DFT results

## gas-phase dissociative electron attachment e⁻ + SiMe(NC4H8) → SiMe⁻ + NC4H8, ligand: pyrrolidino
ωB97M-V//ωB97X-D3(BJ) results
remark: not checked against measurements
thermodynamic threshold (T = 0 K): 3.32 eV

## gas-phase dissociative ionization e⁻ + GaH(NEtMe) → GaH⁺ + NEtMe + 2 e⁻
CCSD(T)//ωB97X-D3(BJ) results
remark: not checked against measurements
thermodynamic threshold (T = 0 K): 10.16 eV

## the gas-phase dissociative ionization e⁻ + AlH3(PH3) → AlH3 + PH3⁺ + 2 e⁻
r²SCAN-D4//ωB97X-D3(BJ) results
remark: not checked against measurements
thermodynamic threshold (T = 0 K): 10.33 eV

## gas-phase dissociative ionization e⁻ + n-C5H12 → CH3CH2CH2CH2CH2 + H⁺ + 2 e⁻, parent molecule: pentane
PBE0-D3(BJ)//ωB97X-D3(BJ) results
thermodynamic threshold (T = 0 K): 17.79 eV

## gas-phase dissociative ionization e⁻ + InEt3 → InEt2 + C2H5⁺ + 2 e⁻
B2GP-PLYP-D3(BJ)//ωB97X-D3(BJ) results
remark: not checked against measurements
thermodynamic threshold (T = 0 K): 10.48 eV

## gas-phase ion-pair formation e⁻ + Ti(NHMe)(OMe)3 → Ti(NHMe)(OMe)2⁺ + OCH3⁻ + e⁻
PBE0-D3(BJ)//ωB97X-D3(BJ) results
remark: not checked against measurements
thermodynamic threshold (T = 0 K): 8.83 eV

## gas-phase dissociative ionization e⁻ + RhCp(PH3) → RhCp + PH3⁺ + 2 e⁻
r²SCAN-D4//ωB97X-D3(BJ) results
remark: not checked against measurements; a ground state's spin is unsure
thermodynamic threshold (T = 0 K): 11.49 eV

## F-loss channel forming RhF3⁻ in DEA to gaseous RhF4
PBE0-D3(BJ)//ωB97X-D3(BJ) results
remark: not checked against measurements; a ground state's spin is unsure
thermodynamic threshold (T = 0 K): -0.66 eV

## gas-phase dissociative electron attachment e⁻ + NiCp(OH) → Ni(OH)⁻ + Cp
ωB97M-V//ωB97X-D3(BJ) results
remark: not checked against measurements; a ground state's spin is unsure
thermodynamic threshold (T = 0 K): 2.45 eV

## gas-phase dissociative electron attachment e⁻ + Rh(allyl)(CO)2 → Rh(allyl)(CO)⁻ + CO
ωB97M-V//ωB97X-D3(BJ) results
remark: not checked against measurements
thermodynamic threshold (T = 0 K): 1.00 eV

## gas-phase dissociative ionization e⁻ + GaMe3(C2H4) → GaMe3⁺ + C2H4 + 2 e⁻
ωB97M-V//ωB97X-D3(BJ) results
remark: not checked against measurements
thermodynamic threshold (T = 0 K): 8.79 eV

## gas-phase dissociative ionization e⁻ + CuCp(py) → CuCp + pyridine⁺ + 2 e⁻, py: pyridine
B2GP-PLYP-D3(BJ)//ωB97X-D3(BJ) results
remark: not checked against measurements
thermodynamic threshold (T = 0 K): 10.85 eV

## gas-phase dissociative ionization e⁻ + Zr(vinyl)4 → Zr(vinyl)3⁺ (rearranged) + C2H3 + 2 e⁻
B2GP-PLYP-D3(BJ)//ωB97X-D3(BJ) results
remark: not checked against measurements
thermodynamic threshold (T = 0 K): 9.05 eV

## the gas-phase ion-pair formation e⁻ + SiBrI → SiI⁺ + Br⁻ + e⁻
CCSD(T)//ωB97X-D3(BJ) results
remark: not checked against measurements
thermodynamic threshold (T = 0 K): 7.45 eV

## the gas-phase dissociative electron attachment e⁻ + In(EtCp)Me → InMe⁻ + EtCp
ωB97M-V//ωB97X-D3(BJ) results
remark: not checked against measurements
thermodynamic threshold (T = 0 K): 0.98 eV

## gas-phase EI fragmentation BClBr2 + e⁻ → [BClBr]⁺ + Br + 2e⁻
r²SCAN-D4//ωB97X-D3(BJ) results
remark: not checked against measurements
thermodynamic threshold (T = 0 K): 11.50 eV